DFT results

- tetragonal FeMnTa2 (space group P4/mmm): PBEsol total magnetic moment per atom 0.18 Bohr magnetons per atom
- V2TiMoO8 (space group Immm), (001) surface, 9.8 Å film: PBEsol total magnetic moment per atom 0.25 Bohr magnetons per atom
- Al4MoTi, film, in (001) orientation,, about 12 Å thick ({001} on the underlying tetragonal axes): PBEsol total magnetic moment per atom 0.00 Bohr magnetons per atom
- cubic CrNaRb2F6 (space group Fm-3m): PBEsol total magnetic moment per atom 0.30 Bohr magnetons per atom
- monoclinic Pd8Fe2Sb (space group C2/m), (100) face, 20.0 Å film: HSE03 total magnetic moment per atom 0.75 Bohr magnetons per atom
- monoclinic PtNi2F8 (space group C2/m), (001) face, 12.5 Å film: r2SCAN (remark: not the ground state) total magnetic moment per atom 0.36 Bohr magnetons per atom
- orthorhombic NiPt4Fe5 (space group Pmmm), (110) face, 4.3 Å film: r2SCAN total magnetic moment per atom 1.87 Bohr magnetons per atom
- Ir4Ni4Pd (space group I4/mmm): LDA total magnetic moment per atom 0.14 Bohr magnetons per atom
- monoclinic Nb2MnS6 (space group C2/m), two-dimensional (2D) nanosheet, 2 layers: r2SCAN (remark: not the ground state) total magnetic moment per atom 0.32 Bohr magnetons per atom
- tetragonal Ag4Rh3 (space group I4/mmm): PBEsol total magnetic moment per atom 0.05 Bohr magnetons per atom
- tetragonal VGeO4 (space group I41md), (110) face, 6.6 Å film: mBEEF total magnetic moment per atom 0.17 Bohr magnetons per atom
- triclinic VZrHfTeSe5 (space group P1): r2SCAN+D3(BJ) total magnetic moment per atom 0.13 Bohr magnetons per atom
- FeCo2Pt (space group I-4m2): r2SCAN total magnetic moment per atom 1.78 Bohr magnetons per atom
- rhombohedral RuSn2HfBa4O12 (space group R-3m): N12 total magnetic moment per atom 0.10 Bohr magnetons per atom
- tetragonal CuCsF3 (space group P4/mbm): r2SCAN+D3(BJ) total magnetic moment per atom 0.20 Bohr magnetons per atom
- Sr2CoWO6 (space group I4/m), (100) surface, 5.5 Å film: LDA (remark: not the ground state) total magnetic moment per atom 0.30 Bohr magnetons per atom